Calculated properties

PBEsol on HSE06 geometries predicts that an O-site vacancy adjacent to a substitutional Ti impurity at the Hf site (VO–TiHf) in hafnon (HfSiO4) (charge +1, spin 1/2, about Cs symmetry, nucleus: Ti with 7 O at 2.02 to 2.50 Å, part of the defect and with the most spin) (remark: transition-metal guests' couplings missed their lab check; the orbital term is left out, and may be large) has an A_dip(⁴⁷Ti) (A∥ = A_iso + 2A_dip) of 14.5 MHz.
PBEsol on HSE06 geometries gives a substitutional Ti impurity at the Al site adjacent to a substitutional Ca impurity at the Al site (TiAl–CaAl) in w-AlN (charge -1, spin 1/2, about Cs symmetry, nucleus: Ti with 4 N at 1.90 to 2.05 Å, part of the defect and with the most spin) (remark: transition-metal guests' couplings missed their lab check; the orbital term is left out, and may be large) an A_dip(⁴⁷Ti) (A∥ = A_iso + 2A_dip) of 13.6 MHz.
r2SCAN on HSE06 geometries gives a substitutional Ti impurity at the Si site adjacent to a substitutional S impurity at the C site (TiSi–SC) in 4H-SiC (4H polytype, charge 0, spin 1, on the quasi-cubic site of C and the quasi-cubic site of Si, about C3v symmetry, nucleus: Ti with 4 C at 2.05 to 2.50 Å and 1 S at 2.31 Å, part of the defect and with the most spin) (remark: transition-metal guests' couplings missed their lab check; the orbital term is left out, and may be large; in a test radical the isotropic part was over 25% off the all-electron value) an A_dip(⁴⁷Ti) (A∥ = A_iso + 2A_dip) of -4.16 MHz.
HSE06 predicts that a substitutional Y impurity at the Hf site adjacent to a substitutional Ti impurity at the Hf site (YHf–TiHf) in ordered Hf0.5Zr0.5O2 (Pc, #7) (polar orthorhombic phase, Hf and Zr in alternate (001) planes, charge 0, spin 1/2, about C1 symmetry, nucleus: Ti with 7 O at 1.87 to 2.35 Å, part of the defect, 2.14 Å from the atom with the most spin) (remark: transition-metal guests' couplings missed their lab check; a lower, rearranged state exists; the orbital term is left out, and may be large) has an A_dip(⁴⁷Ti) (A∥ = A_iso + 2A_dip) of -0.26 MHz.